Simulation summary

| formula | space group | case | method | result |
|---|---|---|---|---|
| rhodium copper sulfide Rh₃Cu₃S₈ | R3̄m, No. 166 | P substitutional on S (next to 1 Cu and 3 Rh), 12.5% P substitution | PBEsol+DMFT | largest lasting moment of a d shell in the paramagnet 0.082 μB; largest instantaneous moment of a d shell 1.225 μB |
| magnesium manganese nitride Mg₃MnN₃ | P3, No. 143 | neutral Mn-on-Mg antisite, 42 atoms per supercell | PBEsol+DMFT | largest lasting moment of a d shell in the paramagnet 4.139 μB; largest instantaneous moment of a d shell 4.252 μB |
| osmium disilicide | Cmce, No. 64 | Mn substitutional on Os (site 2 of 2), site fraction 1/8 | PBEsol+DMFT | largest lasting moment of a d shell in the paramagnet 1.227 μB; largest instantaneous moment of a d shell 2.046 μB |
| intermetallic SrCoGa₅ | P4/mmm, No. 123 | - | PBEsol+DMFT | largest lasting moment of a d shell in the paramagnet 0.113 μB; largest instantaneous moment of a d shell 1.395 μB |
| LaScPd2Ga2 | - | (10-10) film, about 12 Å thick, with Al for the outermost Ga | PBEsol+DMFT | largest lasting moment of a d shell in the paramagnet 0.024 μB; largest instantaneous moment of a d shell 0.778 μB; mass enhancement of the quasiparticles 1.005 |
| intermetallic Co₂CuAl₃ | P4/mmm, No. 123 | - | PBEsol+DMFT | largest lasting moment of a d shell in the paramagnet 0.160 μB; largest instantaneous moment of a d shell 1.315 μB; mass enhancement of the quasiparticles 1.352 |
| intermetallic VCo₃(0001) surface | R3̄m, No. 166 | film 13.9 angstroms in thickness | PBEsol+DMFT | largest lasting moment of a d shell in the paramagnet 0.529 μB; largest instantaneous moment of a d shell 1.962 μB; mass enhancement of the quasiparticles 1.677 |
| iridium copper oxide IrCuO₄ | I4₁md, No. 109 | - | PBEsol+DMFT | largest lasting moment of a d shell in the paramagnet 0.012 μB; largest instantaneous moment of a d shell 0.448 μB |
| Sr₂MnTe₂F₂ | P4̄m2, No. 115 | - | PBEsol+DMFT | largest lasting moment of a d shell in the paramagnet 4.813 μB; largest instantaneous moment of a d shell 4.833 μB |
| titanium vanadium oxide TiVO₄ | Pmc2₁, No. 26 | (010) facet, film 8.7 angstroms in thickness | PBEsol+DMFT | largest lasting moment of a d shell in the paramagnet 0.966 μB; largest instantaneous moment of a d shell 1.584 μB |
| SiN₂ | Pa3̄, No. 205 | Rh substitutional on Si, site fraction 1/16 | PBEsol+DMFT | largest lasting moment of a d shell in the paramagnet 0.572 μB; largest instantaneous moment of a d shell 1.331 μB |
| LaNiAs2 | P4/nmm | (100) surface, 7.9 Å film | PBEsol+DMFT | largest lasting moment of a d shell in the paramagnet 0.144 μB; largest instantaneous moment of a d shell 1.016 μB; mass enhancement of the quasiparticles 1.281 |
| Fe₆Co₂PdPtNi₂ | Cm, No. 8 | - | PBEsol+DMFT | largest lasting moment of a d shell in the paramagnet 2.322 μB; largest instantaneous moment of a d shell 2.643 μB |
| Nb2Au | Fmmm | - | PBEsol+DMFT | largest lasting moment of a d shell in the paramagnet 0.061 μB; largest instantaneous moment of a d shell 1.742 μB; mass enhancement of the quasiparticles 1.097 |
| intermetallic Rh₇Ni | Fm3̄m, No. 225 | - | PBEsol+DMFT | largest lasting moment of a d shell in the paramagnet 0.336 μB; largest instantaneous moment of a d shell 1.333 μB |
| D03-ordered triiron aluminide | - | Nb substitutional on Fe (next to 4 Al and 4 Fe), site fraction 1/24 | PBEsol+DMFT | largest lasting moment of a d shell in the paramagnet 2.224 μB; largest instantaneous moment of a d shell 2.547 μB |
| intermetallic Ni₂AuCu | I4̄m2, No. 119 | - | PBEsol+DMFT | largest lasting moment of a d shell in the paramagnet 0.354 μB; largest instantaneous moment of a d shell 1.013 μB |
| LaRh2Si2 | I4/mmm | (100) surface, 8.2 Å film | PBEsol+DMFT | largest lasting moment of a d shell in the paramagnet 0.060 μB; largest instantaneous moment of a d shell 1.173 μB; mass enhancement of the quasiparticles 1.035 |
| intermetallic VIrCoAl(110) surface | F4̄3m, No. 216 | film 4.2 angstroms in thickness | PBEsol+DMFT | largest lasting moment of a d shell in the paramagnet 0.377 μB; largest instantaneous moment of a d shell 1.873 μB; mass enhancement of the quasiparticles 1.353 |
| zirconium titanium manganese sulfide Zr₂TiMnS₆ | R3, No. 146 | neutral S monovacancy (site 2 of 2), 30 atoms per supercell | PBEsol+DMFT | largest lasting moment of a d shell in the paramagnet 3.965 μB; largest instantaneous moment of a d shell 4.067 μB |
| Rh5NiAl4 | P4/mmm | - | PBEsol+DMFT | largest lasting moment of a d shell in the paramagnet 0.685 μB; largest instantaneous moment of a d shell 1.160 μB |
| stannite silver zinc tin sulfide | - | Mn substitutional on Sn, site fraction 1/4 | PBEsol+DMFT | largest lasting moment of a d shell in the paramagnet 3.950 μB; largest instantaneous moment of a d shell 4.103 μB |
| CuCN2 | Cmcm | (100) surface, 4.5 Å film | PBEsol+DMFT | largest lasting moment of a d shell in the paramagnet 0.013 μB; largest instantaneous moment of a d shell 0.420 μB; mass enhancement of the quasiparticles 1.004 |
| intermetallic SrPd₃Au₂ | P6/mmm, No. 191 | neutral Sr-on-Au antisite, 36 atoms per supercell | PBEsol+DMFT | largest lasting moment of a d shell in the paramagnet 0.018 μB; largest instantaneous moment of a d shell 0.560 μB |
| manganese copper germanide Mn₃Cu₄Ge₂ | P6̄2m, No. 189 | (101̄0) facet, film 12.0 angstroms in thickness | PBEsol+DMFT | largest lasting moment of a d shell in the paramagnet 3.744 μB; largest instantaneous moment of a d shell 3.845 μB |
| Ta₃NbC₂N₂ | P6̄m2, No. 187 | - | PBEsol+DMFT | largest lasting moment of a d shell in the paramagnet 0.054 μB; largest instantaneous moment of a d shell 1.655 μB; mass enhancement of the quasiparticles 1.018 |
| intermetallic Ni₂In₃ | P3̄m1, No. 164 | Na substitutional on Ni, site fraction 1/12 | PBEsol+DMFT | largest lasting moment of a d shell in the paramagnet 0.042 μB; largest instantaneous moment of a d shell 0.954 μB |
| intermetallic Ta₂Rh₂In(001) surface | I4/mmm, No. 139 | film 8.4 angstroms in thickness | PBEsol+DMFT | largest lasting moment of a d shell in the paramagnet 0.068 μB; largest instantaneous moment of a d shell 1.237 μB; mass enhancement of the quasiparticles 1.033 |
| chalcopyrite copper aluminum ditelluride | - | Pd substitutional on Al, site fraction 1/8 | PBEsol+DMFT | largest lasting moment of a d shell in the paramagnet 0.046 μB; largest instantaneous moment of a d shell 0.541 μB |
| zirconium niobium ruthenium carbide ZrNbRuC | P6̄m2, No. 187 | W substitutional on Nb, site fraction 1/8 | PBEsol+DMFT | largest lasting moment of a d shell in the paramagnet 0.097 μB; largest instantaneous moment of a d shell 1.674 μB |
| barium iron rhodium arsenide BaFeRhAs₂ | I4̄m2, No. 119 | - | PBEsol+DMFT | largest lasting moment of a d shell in the paramagnet 0.475 μB; largest instantaneous moment of a d shell 1.888 μB; mass enhancement of the quasiparticles 1.358 |
| hafnium zirconium nickel antimonide Hf₃Zr₃NiSb₂ | P31m, No. 157 | neutral Zr-on-Hf antisite, 27 atoms per supercell | PBEsol+DMFT | largest lasting moment of a d shell in the paramagnet 0.053 μB; largest instantaneous moment of a d shell 1.079 μB |